First-principles data

We ran ωB97M-V/SMD//B3LYP-D4 on Hf(OH)₃–NH₂ in aqueous solution (before any attack on the bond shown by the dash, its lowest tautomer has a proton moved) and found that its bond order (Wiberg) of the Hf–N linkage to the departing fragment is 0.41, its intrinsic atomic orbital partial charge on the central hafnium atom is 1.76 e, its q_IAO(leaving N) is -0.81 e, its E(HOMO) is -10.236 eV and its LUMO level (possibly a diffuse orbital) is 0.649 eV.
When the transition state in the aqueous cleavage of the Hf-N bond of Hf(NH2)3-NHHf(NH2)3 (a cluster model of a nitrogen-rich nitride of Hf) by acid hydrolysis with H3O⁺ (3 further explicit waters, etchant at 1 mol/L, hydrolysis; at this point: Hf-N breaks) is calculated with ωB97M-V/SMD//B3LYP-D4, the bond order (Wiberg) of the Hf–N linkage to the departing fragment is 0.08, the intrinsic atomic orbital partial charge on the central hafnium atom is 1.67 e and the q_IAO(leaving N) is -0.99 e.
When Hf(OH)₃–NHHf(OH)₃ in aqueous solution (bond at the dash intact, prior to any attack) is calculated with ωB97M-V/SMD//B3LYP-D4, the bond order (Wiberg) of the Hf–N linkage to the departing fragment is 0.90, the intrinsic atomic orbital partial charge on the central hafnium atom is 1.81 e, the q_IAO(leaving N) is -1.08 e, the E(HOMO) is -9.522 eV and the LUMO level (possibly a diffuse orbital) is 0.523 eV.
We ran ωB97M-V/SMD//B3LYP-D4 on Hf(NH₂)₃–NHHf(NH₂)₃ in aqueous solution (bond at the dash intact, prior to any attack) and found that its bond order (Wiberg) of the Hf–N linkage to the departing fragment is 0.91, its intrinsic atomic orbital partial charge on the central hafnium atom is 1.60 e, its q_IAO(leaving N) is -1.07 e, its E(HOMO) is -8.891 eV and its LUMO level (possibly a diffuse orbital) is 0.683 eV.